DFT results

Calculations on CrTl2F6 (P-3m1) with r²SCAN+rVV10 yield a near-Fermi-level density of states (DOS, window half-width ≈ 0.2 eV) of 0.518 states/eV per atom, a DOS spin polarization near EF of 100 % and a largest local magnetic moment (spin contribution) of 1.870 μ_B.
With DFT-LDA, we obtain for the (0 0 1) face of Ni4Nb (Imma) (18.3 Å film) a near-Fermi-level density of states (DOS, window half-width ≈ 0.2 eV) of 0.665 states/eV per atom.
Calculations on the (1 0 1) face of Sn4Ag (P4/nbm) (8.8 Å film) with r²SCAN+SOC (remark: doubtful) yield a near-Fermi-level density of states (DOS, window half-width ≈ 0.2 eV) of 0.342 states/eV per atom.
With vdW-DF-cx, we obtain for the (1 0 1) face of MnNb2Ta2 (I4/mmm) (12.4 Å film) a near-Fermi-level density of states (DOS, window half-width ≈ 0.2 eV) of 0.938 states/eV per atom.
With HSE06 hybrid DFT, we obtain for TaNb4 (I4/m) a near-Fermi-level density of states (DOS, window half-width ≈ 0.2 eV) of 1.192 states/eV per atom.
Calculations on the (0 0 1) face of AuNiY (P2_1/c) (3.4 Å film) with DFT (PBEsol) yield a near-Fermi-level density of states (DOS, window half-width ≈ 0.2 eV) of 0.672 states/eV per atom.
With HSEsol, we obtain for the (0 1 0) face of Ga5InMg6 (C2/m) (12.9 Å film) (remark: doubtful) a near-Fermi-level density of states (DOS, window half-width ≈ 0.2 eV) of 0.333 states/eV per atom.
Calculations on the (11-20) surface of PtNi2Si4 (R-3m) (3.7 Å film) with r2SCAN meta-GGA (remark: doubtful) yield a near-Fermi-level density of states (DOS, window half-width ≈ 0.2 eV) of 0.635 states/eV per atom.
With rev-vdW-DF2, we obtain for Al3CuNi2 (P4/mmm) a near-Fermi-level density of states (DOS, window half-width ≈ 0.2 eV) of 0.314 states/eV per atom.
With DFT (PBEsol), we obtain for the (1 0 0) face of NiPdHf (I4mm) (8.2 Å film) a near-Fermi-level density of states (DOS, window half-width ≈ 0.2 eV) of 0.550 states/eV per atom.
Calculations on the (11-20) face of hafnium nitride (HfN) (P6_3/mmc) (4.7 Å film) with r2SCAN meta-GGA (remark: doubtful) yield a near-Fermi-level density of states (DOS, window half-width ≈ 0.2 eV) of 0.320 states/eV per atom.
Calculations on the (001) surface of HfZr5In6 (Immm) (19.8 Å film) with r²SCAN+SOC yield a near-Fermi-level density of states (DOS, window half-width ≈ 0.2 eV) of 0.686 states/eV per atom.